DFT results

Compound & Space group & Functional & Result & observed \\
\hline
SbSeBr (antimony selenobromide) & Pnma & rev-vdW-DF2 & calculated density 5.37 g/cm³; energy relative to competing phases -39 meV/atom & density 5.57 g/cm³ (298 K, X-ray) \\
Rb2TiTeO6 & R3 & r²SCAN+rVV10 & calculated density 4.69 g/cm³; energy relative to competing phases 7 meV/atom; cohesive energy per atom 4.75 eV/atom & - \\